Computed values

hexagonal GeSb$_{2}$Te$_{4}$ in R$\bar{3}$m, no. 166, neutral Sb$_{Te}$ center (next to 3 Ge and 3 Te), 28-atom simulation cell
functional: DFT-PBE
density of states within about 0.4 eV of the Fermi level: 0.472 states/eV per atom

Si$_{3}$C in P$\bar{4}$m2, no. 115, As$_{Si}$ center (next to 4 Si), +1.2% (001) epitaxial strain, dopant fraction 1/24
functional: DFT-PBEsol
density of states within about 0.4 eV of the Fermi level: 0.109 states/eV per atom

TaW$_{2}$MoS$_{8}$ in Pmm2, no. 25
functional: PBE+D3(BJ)
density of states within about 0.4 eV of the Fermi level: 0.217 states/eV per atom

beta-Sn
functional: vdW-DF-cx
density of states within about 0.4 eV of the Fermi level: 0.510 states/eV per atom

Ga$_{3}$PAsSb in P3m1, no. 156
functional: DFT-PBE
density of states within about 0.4 eV of the Fermi level: 0.038 states/eV per atom

Zr4Al2CN in P-3m1, P substituting for C, 1 in 4
functional: DFT-PBE
density of states within about 0.4 eV of the Fermi level: 0.390 states/eV per atom

Zr3VC4 in Pm-3m
functional: DFT (r2SCAN)
density of states within about 0.4 eV of the Fermi level: 0.330 states/eV per atom

InAlAs$_{2}$ in P$\bar{3}$m1, no. 164
functional: DFT (r2SCAN)
density of states within about 0.4 eV of the Fermi level: 0.329 states/eV per atom

Si$_{5}$C in P3m1, no. 156, P$_{C}$ center, 1/4 substitution
functional: GFN1-xTB (tight binding)
density of states within about 0.4 eV of the Fermi level: 0.141 states/eV per atom

HfZr$_{2}$N$_{3}$ in I4/mmm, no. 139, neutral V$_{N}$ center (next to 1 Hf and 5 Zr), 30-atom simulation cell
functional: DFT-PBE
density of states within about 0.4 eV of the Fermi level: 0.332 states/eV per atom

Fe$_{2}$Co$_{3}$Ni$_{3}$ in Pmmm, no. 47, Cu$_{Ni}$ center (site 3 of 3), 1/12 substitution
functional: DFT-PBEsol
density of states within about 0.4 eV of the Fermi level: 0.878 states/eV per atom
spin polarisation near the Fermi level: -42.78 %
net spin moment of the cell: 46.8 μB
largest spin moment on one atom: 2.649 μB

In$_{2}$GaSb$_{3}$ in P3m1, no. 156, neutral V$_{In}$ center (site 1 of 2), 24-atom simulation cell
functional: DFT (r2SCAN)
density of states within about 0.4 eV of the Fermi level: 0.338 states/eV per atom